organosilicate glass (SiCOH) with one methyl group to three Si (modelled as Si30C10O55H30), reaction Si-O + H2S → Si-SH + H-O of one molecule with one Si-O bond, at one 1.62 Å bond picked as typical, with the attacked Si bonded to 4 O, and the leaving O to 2 Si at an angle of 137° to the bond | rev-vdW-DF2 on r2SCAN+rVV10 geometries (remark: barely checked against measurements; the glass is a bond-switching model; probably about 0.2 eV too low, to judge by coupled cluster on molecules; the attacked bond doesn't fully break) | transition-state energy (relative to the free gas and the empty glass): 1.78 eV | activation barrier (from the molecule's lowest state beside the bond): 1.78 eV
aqueous oxidation of the Si-Si bond of SiH(OSiH3)(SiH3)-SiH3 (a cluster model of silicon's native oxide) by ClO⁻, 3 additional explicit water molecules, 1 M etchant, single-step oxidation | ωB97M-V/SMD//B3LYP-D4 (remark: this method missed its lab check) | Gibbs energy of the reactant complex relative to the separated reactants (25 °C): 32.7 kJ/mol | Gibbs energy of the transition state relative to the separated reactants (2 Si-O bonds form, Si-Si breaks and O-Cl breaks, 25 °C): 43.0 kJ/mol | Gibbs energy of the product complex relative to the separated reactants (25 °C): -470.8 kJ/mol
adsorbate-free Mo(110), band of the rock of CH3 bonded to C (mixed with the C-C stretch of CH3 bonded to C; the 3rd highest in wavenumber of 8 such; 2 modes per cell) at the reacting site after the step SiH3(NiPr2) → SiH3* + NiPr2*, 1.1 nm² supercell | r2SCAN+rVV10 (remark: such values missed their lab check in r2SCAN+rVV10; the product may have lower forms) | harmonic wavenumber (intensity-weighted mean): 940 cm-1 | harmonic wavenumber with D in place of H: 742 cm-1
C-type Y₂O₃, Ca at the Y position (CaY), lowest-energy structure taken separately for each charge | HSE06 (remark: not checked against measurements) | relaxation volume (charge -1, Fermi level at the valence band top): 3.2 Å³ | relaxation volume (charge -1, Fermi level at the conduction band bottom): -1.4 Å³ | slope of the formation energy with tensile biaxial strain in the (001) plane (charge -1, Fermi level at the valence band top): -31 meV/% | slope of the formation energy with tensile strain under uniaxial stress along [110] (charge -1, Fermi level at the valence band top, minimum over orientations): -16 meV/% | slope of the formation energy with tensile strain under uniaxial stress along [110] (charge -1, Fermi level at the valence band top, maximum over orientations): -8 meV/%